Simulation summary

When ZrMnCo₄Ga₂ (R3̄m, #166) is calculated with DFT (PBEsol), the phonon-limited resistivity at 300 K along the best direction is 33.37 μΩ cm.
We ran DFT (r2SCAN) on LaNiGa2 (C2/m) and found that its phonon-limited resistivity at 300 K along the best direction is 50.54 μΩ cm, its ratio of the highest to the lowest resistivity by direction is 5.44, its phonon-limited resistivity at 77 K by Ziman's formula in r2SCAN is 14.86 μΩ cm, its rise of the phonon-limited resistivity with temperature at 300 K in r2SCAN is 0.347 % per K, its Drude lifetime of the electrons at 300 K in r2SCAN is 5.7 fs and its plasma energy in r2SCAN is 3.41 eV.
We ran DFT (r2SCAN) on CaZn₂Al₂Ge₂ (P6̄m2, #187) and found that its phonon-limited resistivity at 300 K along the best direction is 15.75 μΩ cm.
When ScFeRh₂ (P4/mmm, #123) is calculated with DFT (PBEsol), the phonon-limited resistivity at 300 K along the best direction is 15.35 μΩ cm, the size of the mean spin polarisation of a current that phonons alone scatter is 0.00 % and the largest spin polarisation along any direction of a current that phonons alone scatter is 0.00 %.
We ran DFT (PBEsol) on Co4Ni4Cu (I4/mmm) and found that its phonon-limited resistivity at 300 K along the best direction is 2.33 μΩ cm, its mean spin polarisation of a current that phonons alone scatter is 94 %, its size of the mean spin polarisation of a current that phonons alone scatter is 94 % and its largest spin polarisation along any direction of a current that phonons alone scatter is 95 %.
When Fe₂Co₂NiAl (P3̄m1, #164) is calculated with DFT (PBEsol), the phonon-limited resistivity at 300 K along the best direction is 5.97 μΩ cm, the mean spin polarisation of a current that phonons alone scatter is 92 %, the size of the mean spin polarisation of a current that phonons alone scatter is 92 % and the largest spin polarisation along any direction of a current that phonons alone scatter is 96 %.
When FePd₃ (P6₃/mmc, #194) is calculated with DFT (PBEsol), the phonon-limited resistivity at 300 K along the best direction is 4.05 μΩ cm, the mean spin polarisation of a current that phonons alone scatter is 92 %, the size of the mean spin polarisation of a current that phonons alone scatter is 92 % and the largest spin polarisation along any direction of a current that phonons alone scatter is 92 %.
When Cs₂Cl (P3̄m1, #164) is calculated with DFT (PBEsol), the phonon-limited resistivity at 300 K along the best direction is 11.95 μΩ cm, the ratio of the highest to the lowest resistivity by direction is 29.66, the phonon-limited resistivity at 77 K by Ziman's formula is 4.05 μΩ cm, the rise of the phonon-limited resistivity with temperature at 300 K is 0.339 % per K, the Drude lifetime of the electrons at 300 K is 68.2 fs and the plasma energy in PBEsol is 2.02 eV.
When MgZr₃N₄ (I4/mmm, #139) (spin-orbit: if heavy) is calculated with DFT (r2SCAN), the phonon-limited resistivity at 300 K along the best direction is 17.32 μΩ cm, the ratio of the highest to the lowest resistivity by direction is 2.04, the phonon-limited resistivity at 77 K by Ziman's formula in r2SCAN, with any correction for spin-orbit coupling is 1.63 μΩ cm, the rise of the phonon-limited resistivity with temperature at 300 K in r2SCAN, with any correction for spin-orbit coupling is 0.446 % per K, the Drude lifetime of the electrons at 300 K in r2SCAN, with any correction for spin-orbit coupling is 6.8 fs and the plasma energy in r2SCAN, with any correction for spin-orbit coupling is 5.86 eV.
When MnFeCo₆ (P4/mmm, #123) is calculated with DFT (PBEsol), the phonon-limited resistivity at 300 K along the best direction is 6.21 μΩ cm, the mean spin polarisation of a current that phonons alone scatter is 91 %, the size of the mean spin polarisation of a current that phonons alone scatter is 91 % and the largest spin polarisation along any direction of a current that phonons alone scatter is 91 %.
When Y4GaSe3 (I4/mmm) (spin-orbit: if heavy) is calculated with DFT (r2SCAN), the phonon-limited resistivity at 300 K along the best direction is 25.30 μΩ cm, the ratio of the highest to the lowest resistivity by direction is 1.21, the phonon-limited resistivity at 77 K by Ziman's formula in r2SCAN, with any correction for spin-orbit coupling is 4.14 μΩ cm, the rise of the phonon-limited resistivity with temperature at 300 K in r2SCAN, with any correction for spin-orbit coupling is 0.360 % per K, the Drude lifetime of the electrons at 300 K in r2SCAN, with any correction for spin-orbit coupling is 17.1 fs and the plasma energy in r2SCAN, with any correction for spin-orbit coupling is 3.26 eV.
We ran DFT (r2SCAN) on NaCa₂Ga₂N₂H (I4/mmm, #139) (spin-orbit: if heavy) and found that its phonon-limited resistivity at 300 K along the best direction is 11.61 μΩ cm, its ratio of the highest to the lowest resistivity by direction is 442.32, its phonon-limited resistivity at 77 K by Ziman's formula in r2SCAN, with any correction for spin-orbit coupling is 2.82 μΩ cm, its rise of the phonon-limited resistivity with temperature at 300 K in r2SCAN, with any correction for spin-orbit coupling is 0.376 % per K, its Drude lifetime of the electrons at 300 K in r2SCAN, with any correction for spin-orbit coupling is 22.3 fs and its plasma energy in r2SCAN, with any correction for spin-orbit coupling is 3.55 eV.
When LiMgTi₂NbC₂O₃ (R3m, #160) (spin-orbit: if heavy) is calculated with DFT (r2SCAN), the phonon-limited resistivity at 300 K along the best direction is 26.83 μΩ cm, the ratio of the highest to the lowest resistivity by direction is 613.70, the phonon-limited resistivity at 77 K by Ziman's formula in r2SCAN, with any correction for spin-orbit coupling is 3.04 μΩ cm, the rise of the phonon-limited resistivity with temperature at 300 K in r2SCAN, with any correction for spin-orbit coupling is 0.445 % per K, the Drude lifetime of the electrons at 300 K in r2SCAN, with any correction for spin-orbit coupling is 9.2 fs and the plasma energy in r2SCAN, with any correction for spin-orbit coupling is 3.65 eV.
When Ni2ZnGe (Fm-3m) is calculated with DFT (PBEsol), the phonon-limited resistivity at 300 K along the best direction is 17.57 μΩ cm, the ratio of the highest to the lowest resistivity by direction is 1.00, the phonon-limited resistivity at 77 K by Ziman's formula is 3.68 μΩ cm, the rise of the phonon-limited resistivity with temperature at 300 K is 0.345 % per K, the Drude lifetime of the electrons at 300 K is 6.1 fs and the plasma energy in PBEsol is 6.78 eV.
We ran DFT (PBEsol) on V₂Au₃N (P3̄m1, #164) and found that its phonon-limited resistivity at 300 K along the best direction is 11.98 μΩ cm, its ratio of the highest to the lowest resistivity by direction is 1.38, its phonon-limited resistivity at 77 K by Ziman's formula is 1.79 μΩ cm, its rise of the phonon-limited resistivity with temperature at 300 K is 0.394 % per K, its Drude lifetime of the electrons at 300 K is 14.0 fs and its plasma energy in PBEsol is 5.15 eV.